{"compound": "lead disulfide", "space_group": "I4/mcm, #140", "method": "HSE06 with spin-orbit coupling where it matters, at 300 K", "m*_DOS,h (HSE06) [m_e]": 0.17}
{"compound": "Be2Ge2AsP3", "space_group": "C2, #5", "method": "HSE06 with spin-orbit coupling where it matters, at 300 K", "m*_DOS,h (HSE06) [m_e]": 0.43}
{"compound": "Sr4Ca3Co4Sn(PO4)8", "space_group": "P1, #1", "system": "carriers: holes", "method": "HSE06 with spin-orbit coupling where it matters, at 300 K", "remark": "without spin-orbit coupling", "m*_DOS,h (HSE06) [m_e]": 9.63}